First-principles data

| compound | symmetry | case | method | result |
|---|---|---|---|---|
| LaYH₂Cl₄ | P6̄m2 | - | r2SCAN+rVV10 | 3p-projected electron count per Cl site in the occupied bands 5.4; barycentre of the filled part of the Cl 3p band referenced to the valence band edge Ev -2.15 eV |
| Cs₂ThBr₂Cl₄ | C2/m | - | r2SCAN + spin-orbit coupling | valence-band spin-splitting energy 0.00 meV; valence-band spin-splitting coefficient α 0.00 eV Å; conduction-band spin splitting 0.00 meV; linear spin-splitting coefficient of the conduction band 0.00 eV Å |
| RbBiTe₂ | R3̄m | - | r2SCAN + spin-orbit coupling | valence-band spin-splitting energy 0.00 meV; valence-band spin-splitting coefficient α 0.00 eV Å; conduction-band spin splitting 0.00 meV; linear spin-splitting coefficient of the conduction band 0.00 eV Å |
| Mg₅Cu₃ | P4/mmm | - | DFT-r2SCAN | reflectivity at 450 nm 81 %; reflectivity at 550 nm 79 %; reflectivity at 633 nm 81 %; reflectivity at 650 nm 80 % |
| AgCuCd₂F₈ | P1̄ | - | r2SCAN+U | magnetic moment on the silver atom 0.58 μB; magnetic moment on the copper atom -0.79 μB |
| Sr₂LaTa₃O₁₁ | Immm | - | DFT-r2SCAN | hydrostatic pressure coefficient of the energy gap 9.3 meV/GPa; calculated change in band gap per unit volumetric strain -1.16 eV; calculated change in the smallest direct energy gap per unit volumetric strain -1.42 eV; inverse volume compressibility 124 GPa |
| HfP2O7 | P21/c | - | DFT-r2SCAN | electron effective mass m* 1.70 m0 |
| La₂Rh₄ZnSi₃ | P4̄m2 | - | DFT-r2SCAN | g(EF) 0.64 per eV per atom |
| ScPt₈ | I4/mmm | - | DFT-r2SCAN | electric field gradient (EFG) Vzz at scandium nuclei -0.33 ×10²¹ V/m²; EFG asymmetry (Sc) 0.00; unsigned quadrupole coupling constant (QCC) of Sc 1.74 MHz; highest Sc NQR frequency 0.372 MHz |
| Hf₃Ru₄Ga | Pmmm | Ru-99 Moessbauer spectrometry | DFT-r2SCAN | average isomer shift relative to Ru metal -0.24 mm/s |
| K₃Tl₂US₆ | P1̄ | - | r2SCAN+rVV10 | mean Bader effective charge QB of K 0.81 e; mean Bader effective charge QB of Tl 0.72 e; mean Bader effective charge QB of U 2.19 e; mean Bader effective charge QB of S -1.01 e |
| MnBrCl | C2/m | - | r2SCAN+U+rVV10 | average volume per atom 24.9 Å3/atom |
| Zr₂TiSe₆ | C2/m | - | r2SCAN+rVV10 | 46 component of the elastic stiffness tensor in Voigt notation 16.3 GPa |
| C₁₄H₁₆S₄ | P1̄ | - | DFT-HSE06 | calculated minimum direct energy gap 3.08 eV; calculated electronic band gap Eg with SOC included 3.08 eV |
| Pt₅AlSb | P4/mmm | - | DFT-r2SCAN | average interband ε₂ between 800 and 2500 nm 47 |
| Ag₂NiPO₄ | Pmn2₁ | - | r2SCAN+U | maximum spin moment within an atomic sphere 1.64 μB; relative energy of the lowest-lying non-altermagnetic spin structure (lowest altermagnet taken as zero) -6.9 meV per magnetic atom |
| ordered Ba₀.₅Sr₀.₅PdTl₂ | Amm2 | - | DFT-r2SCAN | interband part of Im ε(ω) at a photon energy of 0.5 eV 60; interband part of Im ε(ω) at a photon energy of 0.75 eV 41; interband part of Im ε(ω) at a photon energy of 1 eV 38; interband part of Im ε(ω) at a photon energy of 1.25 eV 26; interband part of Im ε(ω) at a photon energy of 1.5 eV 17; interband part of Im ε(ω) at a photon energy of 2 eV 17 |
| ordered Ta₀.₃Nb₀.₇ | C2/m | - | DFT-r2SCAN | free-carrier plasma energy without interband screening 7.59 eV; unscreened plasma energy (minimum over polarisation directions) 7.51 eV; lowest plasmon energy 13.61 eV; −Re(ε)/Im(ε) at a wavelength of 633 nm 0.15; solar absorptance αs (opaque) 31 %; fraction of daylight transmitted by a 10-nm-thick film 28 % |
| Ruddlesden–Popper BaLa₂In₂O₇ | - | - | DFT-r2SCAN | mean Bader effective charge QB of Ba 1.57 e; mean Bader effective charge QB of La 2.12 e; mean Bader effective charge QB of In 1.93 e; mean Bader effective charge QB of O -1.38 e |
| CrNi₂ | C2/m | - | r2SCAN + spin-orbit coupling | magnetocrystalline anisotropy energy per unit volume 0.21 MJ/m³; E_MAE 0.045 meV per magnetic atom; spin contribution to the magnetization 0.14 T |
| LaPd3Pt2 | P6/mmm | - | DFT-r2SCAN | mean Bader effective charge QB of La 1.75 e; mean Bader effective charge QB of Pd -0.20 e; mean Bader effective charge QB of Pt -0.58 e |
| Mg₂Pd₅Ag | I4/mmm | - | DFT-r2SCAN | electric field gradient (EFG) Vzz at magnesium nuclei 0.46 ×10²¹ V/m²; EFG asymmetry (Mg) 0.36; unsigned quadrupole coupling constant (QCC) of Mg 2.19 MHz; highest Mg NQR frequency 0.641 MHz; electric field gradient (EFG) Vzz at silver nuclei -6.04 ×10²¹ V/m²; EFG asymmetry (Ag) 0.00 |
| GeAsP | P1 | - | r2SCAN+rVV10 | electron effective mass in a direction tilted 7 degrees from the c axis 0.18 m0; conduction-band effective mass at 15° from [110] 0.24 m0; conduction-band effective mass at 11° from [11̄0] 0.38 m0 |
| CH₅B₉Br₅Cs | P4/nmm | - | r2SCAN+rVV10 | energy above hull (E_hull) 52 meV per atom; cohesion energy 4.47 eV per atom; density 2.95 g/cc |